DFT results

PBEsol gives rhombohedral PbCd₃SeTe₃ (No. 160) (remark: without LO-TO splitting) a highest optical phonon frequency at Γ of 155 cm^-1.
PET-OMAD-S+D3(BJ) (machine-learned potential) predicts that monoclinic BaSiP₂O₈ (No. 12) (ε_[010] = -1%, uniaxial) has a volume per atom of 12 Å³/atom.
N12 predicts that orthorhombic intermetallic TiNiAl₂ (No. 63) has a volume per atom of 14 Å³/atom.
PBEsol predicts that Ti2Pd3 (C2/m) has an E_f of -0.6 eV atom⁻¹.
HLE17 predicts that monoclinic barium indium arsenide (Ba₃In₂As₄) (No. 15) has a me* of 0.21 mₑ.
r²SCAN+D3(BJ) predicts that tetragonal ordered Mg₀.₇₅Cd₀.₂₅At₂ (No. 121) has a maximum zone-centre phonon frequency ω_max of the modelled cell of 292.8 cm^-1 and a mixing energy relative to MgAt₂ and CdAt₂ in the P42/nmc structure of 0.375 meV per atom.
PBEsol gives rhombohedral intermetallic Ir₂CuAl₄ (No. 166) a lowest ω_opt(Γ) (< 0 if imaginary) of 70.81 cm^-1.
PBEsol+DMFT predicts that monoclinic magnesium iron oxide (MgFe₂O₃) (No. 12) (at p = 4.5 GPa) (remark: not the ground state) has a max. long-lived d moment (PM state) of 3.843 Bohr magnetons and a maximum equal-time d-shell moment of 3.863 Bohr magnetons.
MACE-MPA-0 (machine-learned potential) gives tetragonal intermetallic Ti₃Ni (No. 123) (remark: without LO-TO splitting) a highest optical phonon frequency at Γ of 259 cm^-1.
HSE06 predicts that hexagonal intermetallic La₃Rh₂In₃ (No. 189) (constrained to the Sc₃Rh₂In₃ lattice) has a computed VBM–CBM gap of 0.0 eV.
LDA predicts that 1T-MnSe2 (P-3m1) (+2.25% biaxial strain in the (0001) plane) has a density of states within about 0.2 eV of the Fermi energy of 0.700 states/eV per atom, a mean Fermi speed of 2.293 10⁵ m/s, a spin polarization near the Fermi level of -45.06 % and a maximum atom-resolved spin moment of 2.894 Bohr magnetons. Measurements on unstrained MnSe2 (pyrite, Pa-3) find an ordered moment of 5 μB (for Mn).
N12 predicts that monoclinic intermetallic Nb₄V₃WAl₄ (No. 10) has a volume per atom of 15 Å³/atom.
MACE-MPA-0 (machine-learned potential) gives hexagonal intermetallic Ca₃Al₄Cd₂ (No. 189) a lowest ω_opt(Γ) (< 0 if imaginary) of 68.09 cm^-1.
PBEsol gives rhombohedral NbRb₃SeTe₃ (No. 160) ((0001) in-plane biaxial strain of -2.4%) an E_strained − E_unstrained of 2.772 meV per atom and an average in-plane stress (tensile positive) of -0.460 GPa.
HSE06 predicts that tetragonal intermetallic SrHg₃Ga (No. 107) (ε_[100] = -1.5%, uniaxial) has a volume per atom of 26 Å³/atom.
N12 gives GaAl4As5 (Imm2) (remark: doubtful) a me* of 0.33 mₑ.
r2SCAN predicts that orthorhombic molybdenum tungsten nitride (MoW₂N₆) (No. 21) has an E_f of -0.2 eV atom⁻¹.
r2SCAN predicts that rhombohedral ordered Sr₀.₅Ba₀.₅F₂ (No. 166) has a lowest ω_opt(Γ) (< 0 if imaginary) of 79.44 cm^-1, an average κL at 300 K of 5.065 W/m·K, a lattice thermal conductivity perpendicular to the c axis at 300 K of 5.100 W/m·K, a lattice thermal conductivity in the c direction at 300 K of 4.995 W/m·K and a mean phonon thermal conductivity κph at 300 K, excluding phonon-isotope scattering of 5.074 W/m·K.
SevenNet-0 (machine-learned potential) gives hexagonal titanium(II) sulfide (No. 194) (remark: without LO-TO splitting) a highest optical phonon frequency at Γ of 391 cm^-1.
LDA gives trigonal Al₃NAs₂ (No. 156) (remark: without LO-TO splitting) a highest optical phonon frequency at Γ of 670 cm^-1.
PBEsol predicts that PtHgF6 (R-3) has a total (electronic + ionic) dielectric constant of 7.
HSE12 gives monoclinic AlGa₂NAs₂ (No. 8) a volume per atom of 18 Å³/atom.
LDA predicts that orthorhombic scandium tantalate (No. 65) has a lowest ω_opt(Γ) (< 0 if imaginary) of 67.83 cm^-1.
r²SCAN+D3(BJ)-ATM gives orthorhombic intermetallic Au₆LiAg (No. 65) a volume per atom of 17 Å³/atom.
HISS+SOC gives orthorhombic intermetallic HfTa₂W₃ (No. 35) a volume per atom of 17 Å³/atom.
PET-OMat-S+D3(BJ) (machine-learned potential) predicts that trigonal magnesium vanadium iodide (Mg₂VI₆) (No. 162) has a volume per atom of 32 Å³/atom.
GFN1-xTB (tight binding) predicts that tetragonal ordered InP₀.₇₅Sb₀.₂₅ (No. 121) has an elastic stiffness constant C44 of 23.00 GPa, a Poisson's ratio (Hill) of 0.367, a Vickers hardness (empirical model) of 2.772 GPa, a longitudinal wave velocity of the polycrystalline aggregate of 4.195 km/s, a transverse elastic wave velocity in the polycrystal of 1.921 km/s and an elastic Debye temperature θD of 212.0 K.
HSE06 predicts that rhombohedral GaBAs₂ (No. 160) ((101̄0) in-plane biaxial strain of +1%) has a computed VBM–CBM gap of 0.9 eV.
r²SCAN+D3(BJ)-ATM gives monoclinic ordered CsNaMg₀.₅Zn₀.₅O₂ (No. 5) a maximum zone-centre phonon frequency ω_max of the modelled cell of 540.2 cm^-1 and a mixing energy relative to CsNaZnO₂ and CsNaMgO₂ in the C2/c structure of -2.508 meV per atom.
PBEsol+DMFT predicts that hexagonal titanium cobalt germanide (TiCoGe) (No. 189) has a max. long-lived d moment (PM state) of 0.296 Bohr magnetons, a maximum equal-time d-shell moment of 1.614 Bohr magnetons and a mass enhancement m*/m of 1.419.
HSE06 predicts that monoclinic wolframite-type copper(II) tungstate ((010) in-plane biaxial strain of +2%) (remark: not the ground state) has a lowest ω_opt(Γ) (< 0 if imaginary) of 77.25 cm^-1.
r2SCAN gives Li2InBS4 (I-4) an E_f of -1.0 eV atom⁻¹.